DFT results

When Cd2Pb2S5Sn (I4mm) is calculated with GAM, the ΔHf is -0.37 eV/atom.
When Zn3Al2O6 (R3m) is calculated with PBEsol, the ΔHf is -2.14 eV/atom.
When MgZrPdHg (F-43m) is calculated with PET-OMat-S (machine-learned potential), the ΔHf is -0.44 eV/atom.
When ordered MgIn1.5Ga0.5O4 (R-3m) is calculated with PBEsol, the ΔHf is -2.02 eV/atom.
When Au4Ca5Ga (P4/mmm) is calculated with LDA (remark: doubtful: it includes the strain energy of another functional's geometry), the ΔHf is -0.71 eV/atom.
We ran LDA on AlAsB5N5 (P-6m2) (remark: doubtful: it includes the strain energy of another functional's geometry) and found that its ΔHf is -0.16 eV/atom.
When Hf6ZrTiP2 (P4/mmm) is calculated with PBEsol, the ΔHf is -0.18 eV/atom.
We ran PET-OMat-S (machine-learned potential) on AlCdInS2Te2 (C2) and found that its ΔHf is -0.60 eV/atom.
We ran r2SCAN+D3(BJ)-ATM on C10H8P3O6V (C2) and found that its ΔHf is -0.38 eV/atom.
We ran r²SCAN on La3Al2In4 (C2/m) and found that its ΔHf is -0.60 eV/atom.
We ran RPA@r2SCAN on rutile O2Ti (P42/mnm) and found that its ΔHf is -3.19 eV/atom. Experimentally, it has a formation enthalpy of -944 kJ/mol (rutile, 298 K).
We ran HSE06 on Cd6Se5Te (P-3m1) (remark: doubtful: it includes the strain energy of another functional's geometry) and found that its ΔHf is -0.55 eV/atom.
We ran MS-PBEl on CuF6Y (R-3m) (remark: doubtful: it includes the strain energy of another functional's geometry) and found that its ΔHf is -2.40 eV/atom.
When Li8Pt (I4/mmm) is calculated with BEEF-vdW, the ΔHf is -0.20 eV/atom.
We ran LDA on AuCuTe (Cmcm) (remark: doubtful: it includes the strain energy of another functional's geometry) and found that its ΔHf is 0.18 eV/atom.
When NbO6Si2 (P-31m) is calculated with mBEEF, the ΔHf is -2.75 eV/atom.
When BrF2I3K2 (I4mm) is calculated with PBEsol, the ΔHf is -1.44 eV/atom.
When CaH2 (P42/mnm) is calculated with r2SCAN+D3(BJ), the ΔHf is -0.57 eV/atom. As measured, CaH2 (Pnma) has a formation enthalpy of -181.5 kJ/mol (single crystal, 298 K).
We ran r²SCAN on K2PdS2 (Pbam) and found that its ΔHf is -1.06 eV/atom.
When CoLaPSi (P4/nmm) is calculated with PET-OMat-S (machine-learned potential), the ΔHf is -0.95 eV/atom.
When Os4Ni5 (I4/mmm) is calculated with r2SCAN+rVV10, the ΔHf is 0.20 eV/atom.
When W3Cr3C2N4 (P3m1) is calculated with MS-B86bl, the ΔHf is 0.12 eV/atom.
We ran MACE-MPA-0 (machine-learned potential) on Hg2Cd3S4Se (I-4m2) and found that its ΔHf is -0.43 eV/atom.
We ran BEEF-vdW on Fe3Ti2W (P4/mmm) and found that its ΔHf is -0.20 eV/atom.
We ran r²SCAN on K2TeCl4I2 (I4/m) and found that its ΔHf is -1.29 eV/atom.
We ran WC on Ge2Hg2Si (Cm) (remark: doubtful: it includes the strain energy of another functional's geometry) and found that its ΔHf is 0.14 eV/atom.
When Al3AsInN3 (Cm) is calculated with PET-OMat-S (machine-learned potential), the ΔHf is -0.62 eV/atom.
When C3H5NSe2 (P-1) is calculated with HSE06+D3(BJ) (remark: doubtful: it includes the strain energy of another functional's geometry), the ΔHf is -0.02 eV/atom.
When Ba2Au5Sb2As (P-4m2) is calculated with LDA (remark: doubtful: it includes the strain energy of another functional's geometry), the ΔHf is -0.47 eV/atom.
When NbSn4S8Se2 (P3m1) is calculated with OFR2 (remark: doubtful: it includes the strain energy of another functional's geometry), the ΔHf is -0.58 eV/atom.
We ran r2SCAN+rVV10 on AlNi5Se2 (I4/mmm) and found that its ΔHf is -0.43 eV/atom.
We ran rSCAN on Mo4TaW5 (P4/mmm) (remark: doubtful: it includes the strain energy of another functional's geometry) and found that its ΔHf is -0.03 eV/atom.